| Formula | Case | Theory | Result |
|---|---|---|---|
| Pca21-phase HfO$_{2}$ with Zr on 75% of cation sites, the Zr dopants taking adjacent cation planes normal to the polar phase's c axis in succession | fully relaxed Zr$_{24}$Hf$_{8}$O$_{64}$ supercell | r2SCAN+rVV10 | mean Born effective charge of Zr 5.35 e; mean Born effective charge of Hf 5.27 e; mean Born effective charge of O -2.67 e |
| monoclinic ZrO$_{2}$ (P21/c) with uncompensated O vacancies on 1.56% of O sites | lattice-matched to the (001) plane of the polar phase at -2% biaxial strain, in its own lowest-energy orientation, Zr$_{32}$O$_{63}$ supercell | r2SCAN+rVV10 | mean Born effective charge of Zr 5.27 e; mean Born effective charge of O -2.68 e |
| t-ZrO$_{2}$ (P42/nmc) | 0% biaxial strain relative to the polar phase's (101) plane, lowest-energy orientation for this phase | r2SCAN+rVV10 | mean Born effective charge of Zr 5.45 e; mean Born effective charge of O -2.72 e |